Computed values

Formula, Case, Theory, Remark, Result
α-cristobalite SiO2(101) slab with single (Q3) silanols at a coverage of 4.9 nm⁻², "C atom (in C2H8AlHfO3; bonded to 3 H and Al; one of 2 alike) of the adsorbed product of the step Hf-O-H* + AlMe3 → Hf-O-AlMe2* + CH4 (earlier: HfCl4 binds at O-H and loses Cl as HCl, then H2O replaces the grafted group's Cl with OH, releasing HCl (three times)), coverage 0.61 per nm²", r2SCAN on r2SCAN+rVV10 geometries, the product may have lower forms, "ground-state Bader charge of C -0.66 e; QTAIM charge of C in the presence of the core hole, including the hole's charge -1.33 e; ΔN_Bader of the adsorbate (core-hole state minus ground state, overestimates charge transfer) 0.09; difference between the highest and lowest initial-state C 1s shifts of like atoms 0.22 eV"
(2×2)-O_hcp/Ru(0001) at θ_O = 0.25, "C atom (in C2H6N; bonded to 3 H and N; C-N 1.46 Å) of the adsorbed product of the step SiMe3(NMe2) → SiMe3* + NMe2*, coverage 0.99 per nm²", r2SCAN on r2SCAN+rVV10 geometries, the product may have lower forms, "ground-state Bader charge of C 0.30 e; QTAIM charge of C in the presence of the core hole, including the hole's charge -0.77 e; ΔN_Bader of the adsorbate (core-hole state minus ground state, overestimates charge transfer) 0.55"
"hydroxylated α-Al2O3(0001), with 15.3 bridging OH per nm²", "C atom (in C3H9Al, which has no bond to the surface; bonded to 3 H and Al; one of 3 alike) of the adsorbed product of the step O-SiMe3* + Al2Me6 → O-Al2Me5* + SiMe4 (earlier: SiMe3(NMe2) binds at O-H and loses NMe2 as HNMe2), coverage 0.73 per nm²", r2SCAN on r2SCAN+rVV10 geometries, the product may have lower forms, "ground-state Bader charge of C -0.72 e; QTAIM charge of C in the presence of the core hole, including the hole's charge -1.38 e; ΔN_Bader of the adsorbate (core-hole state minus ground state, overestimates charge transfer) 0.07; difference between the highest and lowest initial-state C 1s shifts of like atoms 0.34 eV"
clean Mo(110) surface, "C atom (in CH3; bonded to 3 H, and to 3 Mo of the surface; one of 2 alike) of the adsorbed product of the step AlMe2* → AlMe* + Me* (earlier: AlMe3 monomer dissociates at its bond to Me), coverage 0.89 per nm²", r2SCAN on r2SCAN+rVV10 geometries, the product may have lower forms, "ground-state Bader charge of C -0.58 e; QTAIM charge of C in the presence of the core hole, including the hole's charge -1.30 e; ΔN_Bader of the adsorbate (core-hole state minus ground state, overestimates charge transfer) 0.63"